Calculated properties

reaction MoH2Cp2* + O* → MoH2(Cp)* + cyclo[CH(O)CHCHCHCH]* on Mo(110) precovered with 6.8 O per nm², 1.75 nm² cell
functional: rev-vdW-DF2
remark: the saddle has no imaginary mode on a rigid slab; the barrier may be too low, as DFT didn't follow the whole path; DFT didn't follow the whole path
stretched Mo-C bond length in the TS geometry (bond breaking): 2.55 Å
transition-state C–O distance for the bond being formed: 1.45 Å
total net Bader charge of the adsorbed species in the TS geometry: -1.72 e
ZPE difference between transition state and initial state: -0.03 eV